Computed values

rSCAN gives SiTe (P6₃/mmc) (remark: doubtful: it includes the strain energy of another functional's geometry) an energy relative to the Cmc21 phase of 416.1 meV/atom.